Computed values

Crystal, Theory, R at λ = 450 nm [%], R at λ = 550 nm [%], R at λ = 633 nm [%], R at λ = 650 nm [%]
marcasite-type PtBi2, r2SCAN+rVV10, 64, 62, 60, 60